Within r2SCAN+rVV10 with HSE06 band edges, 6H SiC(10-10) with a Ti2AlN(0001) overlayer (remark: this method failed a lab check: a barrier's change between two metals on one substrate) is found to have an electron barrier of 1.31 eV and a hole barrier of 1.61 eV.
P63/mmc Ru(10-11) on Pnma NiGe(001) was studied in r2SCAN+rVV10, where its work of separation equals 3.91 J/m², its shortest distance across equals 2.32 Å and its contact potential equals 0.447 eV.
CsCuO(110) covered by ScAl3N4(010) [wurtzite (11-20)] was studied in r2SCAN+rVV10 with HSE06 band edges, where its valence offset (film less substrate) equals -2.05 eV and its conduction offset (film less substrate) equals 0.806 eV.
Cu3AsS4(010) covered by Sr3P4(010) was studied in r2SCAN+rVV10 with HSE06 band edges, where its valence offset (film less substrate) equals 0.0370 eV and its conduction offset (film less substrate) equals 0.568 eV.
Within r2SCAN+rVV10, a NiAl(110)/CoGa(110) stack is found to have a work of separation of 3.84 J/m², a shortest distance across of 2.44 Å and a contact potential of -0.153 eV.
F-43m InSb(110) on P-3m1 Sm2O2Se(01-11) was studied in r2SCAN+rVV10, where its work of separation equals 0.342 J/m², its shortest distance across equals 2.29 Å and its interface dipole equals 0.796 eV.
Within r2SCAN+rVV10, Zr(0001) on NaCl(001) (rock salt type) (remark: this method failed a lab check: a work of adhesion's change between two substrates) is found to have a work of separation of 0.580 J/m², a work of adhesion (at most twice the metal's surface energy) of 0.580 J/m² and a contact angle of 135 degrees.
Within r2SCAN+rVV10, a Ni3S2(10-11)/Hf3Te2(001) stack is found to have a work of separation of 0.484 J/m², a shortest distance across of 2.94 Å and a contact potential of 0.589 eV.